Computed values

trigonal AuLaMgP2 (space group P3m1) | DFT (LDA) | bulk modulus: 91 GPa
Hg6SSe4Te (space group P3m1), on the lattice of Cd6SSe4Te | DFT-r2SCAN | average distance from each atom to its closest neighbor: 2.643 Å | average distance from the Hg site to its 4 nearest neighbors: 2.671 Å
tetragonal AuN2P (space group I-42d) | BLYP | volume per atom: 12.1 Å^3/atom
trigonal Lu5O9Y (space group P3m1) | DFT-r2SCAN (remark: without LO-TO splitting) | maximum zone-center phonon frequency (no LO-TO splitting): 555 cm^-1
cubic CoNi7 (space group Fm-3m), on the lattice of CoIr7 | WC | computed energy band gap: 0.00 eV
Y3ScO (space group Pm-3m) | DFT-HSE06 (remark: doubtful: it includes the strain energy of another functional's geometry) | heat of formation: -1.14 eV atom⁻¹
orthorhombic AuCaIr (space group Imma) | PET-OMAD-S (machine-learned potential) (remark: without LO-TO splitting) | maximum zone-center phonon frequency (no LO-TO splitting): 217 cm^-1
cubic CSc3Si (space group Pm-3m) | DFT-PBEsol | wavenumber of the lowest-lying optical phonon at the Brillouin zone centre (negative if imaginary): 185.0 cm^-1
orthorhombic Ge2O8SnTi (space group Imm2) | DFT-PBEsol (remark: without LO-TO splitting) | maximum zone-center phonon frequency (no LO-TO splitting): 800 cm^-1
cubic BaFe2O6Sr (space group Fm-3m) | HSE12s (remark: without LO-TO splitting) | maximum zone-center phonon frequency (no LO-TO splitting): 506 cm^-1
Pt2Cu2AsPS4 (space group Cm), at 8 GPa | DFT-r2SCAN (remark: without LO-TO splitting) | maximum zone-center phonon frequency (no LO-TO splitting): 471 cm^-1
rhombohedral BiBr6InK2 (space group R3) | DFT-r2SCAN | m_h* (harmonic average over directions): 0.337 m0
Mg4AsPN6 (space group Cm) | DFT-PBEsol | m_h* (harmonic average over directions): 1.327 m0 | Voigt–Reuss–Hill shear modulus: 76.24 GPa | VRH Young's modulus: 194.7 GPa | max. Γ phonon freq. (computed cell): 956.0 cm^-1 | alloy formation enthalpy from the Cmc21 parent compounds Mg2PN3 and Mg2AsN3: 6.664 meV atom⁻¹ | ν_VRH: 0.277
cubic AuGaNi2 (space group Fm-3m) | DFT-PBEsol | heat of formation: -0.21 eV atom⁻¹
tetragonal GeLaNRu (space group P4/nmm) | DFT-HSE06 | heat of formation: -0.87 eV atom⁻¹
hexagonal GeMgN2 (space group P6_3/mmc), on the lattice of FeGeN2 | DFT-r2SCAN | average distance from each atom to its closest neighbor: 1.794 Å | average distance from the Mg site to its 6 nearest neighbors: 2.048 Å
InAl2N3 (space group Imm2), +0.5% biaxial strain in the (010) plane | DFT-r2SCAN | d_max from In to its first coordination shell: 2.175 Å | out-of-plane strain ε_⊥ for the (010) orientation: -0.269 %
SrCaAl4O8 (space group Pm) | DFT-PBEsol | one-third of the trace of the high-frequency dielectric tensor: 3.337 | isotropically averaged refractive index n(λ → ∞): 1.827
monoclinic BrClPb2Te (space group C2/m) | DFT-HSE06 | computed energy band gap: 2.34 eV
1T-GeTe2 (space group P-3m1) | HSE12 | computed energy band gap: 0.00 eV [expt.: GeTe2 (phase not stated): optical gap = 0.82 eV (film, annealed at 100 °C, partly crystallised, Tauc plot)]
tetragonal AgAu5 (space group P4/mmm) | DFT-PBEsol | phonon-limited basal-plane resistivity at 300 K: 2.473 uOhm cm | c-axis resistivity due to electron-phonon scattering at 300 K: 3.044 uOhm cm | EPC constant λ: 0.168 | electron MFP at 300 K: 34.89 nm
cubic NiV (space group Pm-3m) | HSEsol | density of states N(E) averaged over approximately E_F ± 0.2 eV: 0.394 states/eV per atom | DOS spin polarization near E_F: 88.41 % | maximum spin magnetic moment on a single atom: 1.796 μ_B
trigonal Br3FrRb2 (space group P-3m1) | DFT-PBEsol | one-third of the trace of the high-frequency dielectric tensor: 2.664 | isotropically averaged refractive index n(λ → ∞): 1.632 | linear birefringence (e-ray index minus o-ray index): 0.004
trigonal Hg3Se2Te (space group P3m1) | Stillinger-Weber (force field) | volume per atom: 29.9 Å^3/atom